Compound	System	Theory	Remark	Ni self-force constant along the softest principal axis [eV/Å²]	on-site IFC of Ni (intermediate axis) [eV/Å²]	on-site force constant of Ni along the stiffest direction [eV/Å²]
4H-carborundum	Ni dopant on a Si site, polytype 4H, Si h-site, defect charge -2, spin 2S = 2	HSE06	from a small supercell, whose images affect the defect strongly	12.6	14.2	14.2